Computed values

H$_2$MnAsO$_5$ (C2/c, monoclinic), neutral point defect Li$_{\mathrm{i}}$, 36-atom simulation cell, with respect to the elemental phases
functional: HSE06 hybrid DFT
remark: not the ground state; doubtful: it includes the strain energy of another functional's geometry
formation energy: -2.06 eV

Co6BSi2 (P-62m), neutral Co-on-Si antisite, 27-atom cell, from the pure elements
functional: HSE06 hybrid DFT
remark: doubtful: it includes the strain energy of another functional's geometry
formation energy: -0.46 eV

Pt$_3$MnO$_6$ (Cmmm, orthorhombic), neutral point defect O$_{\mathrm{i}}$, 30-atom simulation cell, with respect to the elemental phases
functional: r2SCAN meta-GGA
remark: not the ground state
formation energy: 2.54 eV

CrPd5Te (P4/mmm), neutral Pd-on-Te antisite, 28-atom cell, from the pure elements
functional: r2SCAN meta-GGA
remark: not the ground state
formation energy: 1.60 eV

NiPdScMg (F$\bar{4}$3m, cubic), neutral point defect V$_{\mathrm{Mg}}$, 32-atom simulation cell, with respect to the elemental phases
functional: DFT-LDA
remark: doubtful: it includes the strain energy of another functional's geometry
formation energy: 2.70 eV

Cd$_6$STe$_5$ (P3m1, trigonal), neutral point defect V$_{\mathrm{Cd}}$ (site 4 of 6), 36-atom simulation cell, with respect to the elemental phases
functional: DFT (PBEsol)
formation energy: 2.34 eV

Hf$_4$SSe$_6$Te (P3m1, trigonal), neutral point defect V$_{\mathrm{Se}}$ (site 1 of 6), 36-atom simulation cell, with respect to the elemental phases
functional: MACE-MPA-0 (machine-learned potential)
remark: doubtful: it includes the strain energy of another functional's geometry
formation energy: 2.80 eV

NiCo$_4$RhIr$_2$ (P4/mmm, tetragonal), neutral point defect Rh$_{\mathrm{Ni}}$, 32-atom simulation cell, with respect to the elemental phases
functional: MACE-MPA-0 (machine-learned potential)
formation energy: 0.03 eV

AlZnCuCa (R3m, rhombohedral), neutral point defect Ca$_{\mathrm{Al}}$, 32-atom simulation cell, with respect to the elemental phases
functional: HSE06 hybrid DFT
remark: doubtful: it includes the strain energy of another functional's geometry
formation energy: 2.10 eV

Pd$_3$Co$_3$Fe$_2$ (P$\bar{4}$m2, tetragonal), neutral point defect Fe$_{\mathrm{Pd}}$ (next to 4 Co, 4 Fe and 4 Pd), 32-atom simulation cell, with respect to the elemental phases
functional: DFT (PBEsol)
formation energy: 0.33 eV

Al8As7Sb (Cm), neutral As vacancy (site 1 of 7), 48-atom cell, from the pure elements
functional: mBEEF
remark: doubtful: it includes the strain energy of another functional's geometry
formation energy: 4.54 eV

GeS, neutral point defect V$_{\mathrm{S}}$ in a sheet, Ge-rich environment, 32 atoms per supercell
functional: r2SCAN meta-GGA
formation energy: 2.07 eV

Ti$_3$HfSi$_2$C$_6$ (P3m1, trigonal), neutral point defect V$_{\mathrm{C}}$ (site 4 of 6), 48-atom simulation cell, with respect to the elemental phases
functional: DFT (PBEsol)
formation energy: 1.67 eV

Ba5Ge2Bi (I4/mcm), neutral Ba interstitial, 32-atom cell, from the pure elements
functional: r2SCAN meta-GGA
formation energy: 1.86 eV

ordered ZnS$_{0.25}$Te$_{0.75}$ (R3m, rhombohedral), neutral point defect V$_{\mathrm{S}}$, 32-atom simulation cell, with respect to the elemental phases
functional: rev-vdW-DF2
remark: doubtful: it includes the strain energy of another functional's geometry
formation energy: 3.15 eV

AlGa$_2$Rh$_4$Y (R$\bar{3}$m, rhombohedral), neutral point defect Rh$_{\mathrm{Ga}}$, 32-atom simulation cell, with respect to the elemental phases
functional: r2SCAN meta-GGA
formation energy: 1.71 eV